Computed values

Formula & Symmetry & Theory & net magnetization [μB per atom] \\
\hline
Mn$_2$Zn$_3$Al$_3$ & Pmmm & PBEsol+SOC & 0.61 \\
SmAg2Zn & C2/c, no. 15 & r2SCAN & 1.49 \\